{"compound": "dried amorphous SiO2, with strained, exposed Si and 1.4 free OH per nm²", "system": "surface O atom (bonded to Si, and to Al of the adsorbate; 1.0 Å below the adsorbate-free surface's top heavy atom) beside reacted AlMe3 (split into C2H6Al (on O) and CH3 (on Si)), coverage 0.69 per nm²", "method": "r2SCAN+rVV10", "remark": "one small patch, and a learned potential made the glass; the surface is metastable, as it has a lower form; other products may be lower", "bonded O–Si distance [Å]": 1.58, "oxygen–aluminum bond distance to the adsorbate [Å]": 1.73}